Simulation summary

NbRuGe (niobium ruthenium germanide) (Pnma) by r²SCAN -> occupation n_4d per Nb atom 4.2, centre of gravity of the occupied Nb 4d states with respect to the Fermi energy -2.59 eV, occupation n_4d per Ru atom 7.4, centre of gravity of the occupied Ru 4d states with respect to the Fermi energy -2.71 eV, occupation n_4s per Ge atom 1.2, centre of gravity of the occupied Ge 4s states with respect to the Fermi energy -9.86 eV
C₉H₄Cl₆O₄ (P2₁) by r2SCAN+rVV10 -> occupation n_3p per Cl atom 5.0, DOS-weighted average of E − E_VBM over occupied Cl 3p states -2.91 eV
K₄Ac₃PuS₈ (potassium actinium plutonium sulfide) (R-3m) by r2SCAN+rVV10 -> occupation n_3p per K atom 6.0, DOS-weighted average of E − E_VBM over occupied K 3p states -13.79 eV, occupation n_6d per Ac atom 1.8, occupation n_5f per Ac atom 0.5, DOS-weighted average of E − E_VBM over occupied Ac 5f states -2.99 eV, occupation n_6d per Pu atom 1.9
TlCrCl₃ (thallium chromium chloride) (Pnma) by r2SCAN+U+rVV10 -> occupation n_6s per Tl atom 1.9, DOS-weighted average of E − E_VBM over occupied Tl 6s states -4.52 eV, occupation n_6p per Tl atom 0.8, occupation n_3d per Cr atom 4.6, DOS-weighted average of E − E_VBM over occupied Cr 3d states -2.13 eV, occupation n_3p per Cl atom 5.5
KCdBe₂F₈ (potassium cadmium beryllium fluoride) (C2/m) by r²SCAN -> occupation n_3p per K atom 6.0, DOS-weighted average of E − E_VBM over occupied K 3p states -9.37 eV, occupation n_4d per Cd atom 10, DOS-weighted average of E − E_VBM over occupied Cd 4d states -4.56 eV, occupation n_2p per F atom 5.6, DOS-weighted average of E − E_VBM over occupied F 2p states -1.89 eV
Cr4 Cu1 Fe1 S4 Se4 (F-43m) by r²SCAN -> occupation n_4p per Se atom 4.7, DOS-weighted average of E − E_VBM over occupied Se 4p states -3.32 eV, occupation n_3p per S atom 4.7, DOS-weighted average of E − E_VBM over occupied S 3p states -3.52 eV
FeNiRh₂Pt intermetallic (P2₁/m) by r²SCAN -> occupation n_5d per Pt atom 9.0, centre of gravity of the occupied Pt 5d states with respect to the Fermi energy -3.65 eV
Ca₃In₃Ga₈ intermetallic (Immm) by r²SCAN -> occupation n_4p per Ga atom 2.3, centre of gravity of the occupied Ga 4p states with respect to the Fermi energy -3.46 eV
In₆MoO₁₂ (indium molybdenum oxide) (R-3) by r²SCAN -> occupation n_2p per O atom 4.9, DOS-weighted average of E − E_VBM over occupied O 2p states -1.98 eV
Ca1 Rh6 Sb3 Si1 (P-6m2) by r²SCAN -> occupation n_4d per Rh atom 8.5, centre of gravity of the occupied Rh 4d states with respect to the Fermi energy -2.79 eV, occupation n_3p per Si atom 2.6, centre of gravity of the occupied Si 3p states with respect to the Fermi energy -4.58 eV, occupation n_5s per Sb atom 1.5, centre of gravity of the occupied Sb 5s states with respect to the Fermi energy -10.55 eV
EuCoAs₂ (europium cobalt arsenide) (Cmcm) by r²SCAN -> occupation n_5d per Eu atom 1.9, occupation n_4f per Eu atom 6.8, centre of gravity of the occupied Eu 4f states with respect to the Fermi energy -0.44 eV, occupation n_3d per Co atom 7.9, centre of gravity of the occupied Co 3d states with respect to the Fermi energy -1.83 eV, occupation n_4s per As atom 1.6
Hf₅Co₄In intermetallic (P4/mmm) by r²SCAN -> occupation n_5d per Hf atom 3.2, centre of gravity of the occupied Hf 5d states with respect to the Fermi energy -2.49 eV, occupation n_3d per Co atom 7.7, centre of gravity of the occupied Co 3d states with respect to the Fermi energy -2.54 eV, occupation n_5s per In atom 1.0, centre of gravity of the occupied In 5s states with respect to the Fermi energy -6.28 eV
K₃AuSe₁₃ (potassium gold selenide) (P2/c) by r2SCAN+rVV10 -> occupation n_3p per K atom 6.0, DOS-weighted average of E − E_VBM over occupied K 3p states -13.50 eV, occupation n_5d per Au atom 9.4, DOS-weighted average of E − E_VBM over occupied Au 5d states -4.53 eV, occupation n_4p per Se atom 4.3, DOS-weighted average of E − E_VBM over occupied Se 4p states -2.91 eV
Sr2YBiO6 (R-3) by r²SCAN -> occupation n_4d per Y atom 1.3, DOS-weighted average of E − E_VBM over occupied Y 4d states -1.95 eV, occupation n_6s per Bi atom 0.9, DOS-weighted average of E − E_VBM over occupied Bi 6s states -8.00 eV, occupation n_6p per Bi atom 1.1, DOS-weighted average of E − E_VBM over occupied Bi 6p states -3.44 eV
BaVWO₆ (barium vanadium tungsten oxide) (C2) by r2SCAN+U -> occupation n_5p per Ba atom 5.9, DOS-weighted average of E − E_VBM over occupied Ba 5p states -11.49 eV, occupation n_3d per V atom 2.9, DOS-weighted average of E − E_VBM over occupied V 3d states -3.54 eV, occupation n_5d per W atom 2.9, DOS-weighted average of E − E_VBM over occupied W 5d states -5.59 eV
spinel magnesium thioaluminate by r²SCAN -> occupation n_3p per Al atom 1.7, occupation n_3p per S atom 4.9, DOS-weighted average of E − E_VBM over occupied S 3p states -2.07 eV
Cl2 Cs3 I5 Sn2 (I4/mmm) by r2SCAN+rVV10 -> occupation n_5p per Cs atom 6.0, DOS-weighted average of E − E_VBM over occupied Cs 5p states -9.24 eV, occupation n_5s per Sn atom 1.9, DOS-weighted average of E − E_VBM over occupied Sn 5s states -6.21 eV, occupation n_5p per Sn atom 1.7, occupation n_5p per I atom 5.4
La₁₀Sn₄N₃ (lanthanum tin nitride) (I4/mmm) by r²SCAN -> occupation n_5d per La atom 1.9, centre of gravity of the occupied La 5d states with respect to the Fermi energy -2.09 eV, occupation n_4f per La atom 0.2, centre of gravity of the occupied La 4f states with respect to the Fermi energy -1.94 eV, occupation n_5s per Sn atom 1.4, centre of gravity of the occupied Sn 5s states with respect to the Fermi energy -7.14 eV
CrTe2I (C2/m) by r2SCAN+rVV10 -> occupation n_5p per I atom 5.3, DOS-weighted average of E − E_VBM over occupied I 5p states -3.13 eV
TiNb5Pt2 (P-4m2) by r²SCAN -> occupation n_3d per Ti atom 2.8, centre of gravity of the occupied Ti 3d states with respect to the Fermi energy -1.76 eV, occupation n_4d per Nb atom 4.3, centre of gravity of the occupied Nb 4d states with respect to the Fermi energy -2.31 eV, occupation n_5d per Pt atom 8.7, centre of gravity of the occupied Pt 5d states with respect to the Fermi energy -4.42 eV
TlTmSe2 (R-3m) by r2SCAN+rVV10 -> occupation n_6s per Tl atom 1.9, DOS-weighted average of E − E_VBM over occupied Tl 6s states -5.07 eV, occupation n_6p per Tl atom 0.9, occupation n_5d per Tm atom 1.8, occupation n_4p per Se atom 4.6, DOS-weighted average of E − E_VBM over occupied Se 4p states -2.81 eV
Y₆IrCu₂ intermetallic (Immm) by r²SCAN -> occupation n_4d per Y atom 2.1, centre of gravity of the occupied Y 4d states with respect to the Fermi energy -1.57 eV, occupation n_5d per Ir atom 8.1, centre of gravity of the occupied Ir 5d states with respect to the Fermi energy -2.52 eV, occupation n_3d per Cu atom 9.7, centre of gravity of the occupied Cu 3d states with respect to the Fermi energy -3.40 eV
Pd₂InTe (palladium indium telluride) (P2₁/c) by r²SCAN -> occupation n_4d per Pd atom 9.3, centre of gravity of the occupied Pd 4d states with respect to the Fermi energy -3.10 eV, occupation n_5s per In atom 1.2, centre of gravity of the occupied In 5s states with respect to the Fermi energy -5.70 eV, occupation n_5p per In atom 1.8, centre of gravity of the occupied In 5p states with respect to the Fermi energy -3.30 eV
C₆H₁₀N₃O₆PZn (P-1) by r2SCAN+rVV10 -> occupation n_3d per Zn atom 9.9, DOS-weighted average of E − E_VBM over occupied Zn 3d states -4.15 eV, occupation n_2p per C atom 2.6, DOS-weighted average of E − E_VBM over occupied C 2p states -5.22 eV, occupation n_3p per P atom 1.1, DOS-weighted average of E − E_VBM over occupied P 3p states -5.32 eV
As2 K1 O7 Rh1 (P-1) by r²SCAN -> occupation n_3p per K atom 6.0, DOS-weighted average of E − E_VBM over occupied K 3p states -12.63 eV, occupation n_4d per Rh atom 7.2, DOS-weighted average of E − E_VBM over occupied Rh 4d states -2.01 eV, occupation n_4s per As atom 0.6, DOS-weighted average of E − E_VBM over occupied As 4s states -10.21 eV
ordered Cs₀.₅K₀.₅GaH₄ (R-3) by r²SCAN -> occupation n_4p per Ga atom 2.2, DOS-weighted average of E − E_VBM over occupied Ga 4p states -0.51 eV, occupation n_1s per H atom 1.2, DOS-weighted average of E − E_VBM over occupied H 1s states -1.25 eV
LaAgMgFeO6 (Pc) by r2SCAN+U -> occupation n_4d per Ag atom 9.1, DOS-weighted average of E − E_VBM over occupied Ag 4d states -4.23 eV, occupation n_5d per La atom 1.2, DOS-weighted average of E − E_VBM over occupied La 5d states -2.98 eV, occupation n_4f per La atom 0.2, DOS-weighted average of E − E_VBM over occupied La 4f states -1.92 eV
FeN (iron mononitride) (F-43m) by r²SCAN -> occupation n_3d per Fe atom 6.1, DOS-weighted average of E − E_VBM over occupied Fe 3d states -3.96 eV, occupation n_2p per N atom 4.4, DOS-weighted average of E − E_VBM over occupied N 2p states -4.27 eV
La2MoTe3O12 (Pnma) by r²SCAN -> occupation n_5d per La atom 1.1, DOS-weighted average of E − E_VBM over occupied La 5d states -2.81 eV, occupation n_4f per La atom 0.2, DOS-weighted average of E − E_VBM over occupied La 4f states -1.86 eV, occupation n_4d per Mo atom 3.4, DOS-weighted average of E − E_VBM over occupied Mo 4d states -3.86 eV
NbRhGa (P63/mmc) by r²SCAN -> occupation n_4d per Nb atom 4.2, centre of gravity of the occupied Nb 4d states with respect to the Fermi energy -2.77 eV, occupation n_4d per Rh atom 8.3, centre of gravity of the occupied Rh 4d states with respect to the Fermi energy -3.12 eV, occupation n_4s per Ga atom 1.0, centre of gravity of the occupied Ga 4s states with respect to the Fermi energy -7.82 eV
La2Pd4InSb3 (P-4m2) by r²SCAN -> occupation n_5p per Sb atom 3.5, centre of gravity of the occupied Sb 5p states with respect to the Fermi energy -3.47 eV
K₃La₃SnS₈ (potassium lanthanum tin sulfide) (R-3m) by r2SCAN+rVV10 -> occupation n_3p per K atom 6.0, DOS-weighted average of E − E_VBM over occupied K 3p states -12.36 eV, occupation n_5d per La atom 1.7, occupation n_4f per La atom 0.2, DOS-weighted average of E − E_VBM over occupied La 4f states -0.58 eV, occupation n_5s per Sn atom 1.2